{"formula": "variant 2 of the Ru (21-30) GB", "xc": "LDA (SIESTA, unrelaxed, basis: double-ζ polarised)", "specific resistance γR [fΩ m²]": 0.9796}
{"formula": "Cu Σ5(210) grain boundary with substitutional S at the tight site", "xc": "LDA (SIESTA, on a learned potential's structure, single-ζ)", "specific resistance γR [fΩ m²]": 0.8296}
{"formula": "Σ3 (112) twin boundary in copper", "xc": "LDA (CP2K, unrelaxed, minimal basis)", "specific resistance γR [fΩ m²]": 0.1032}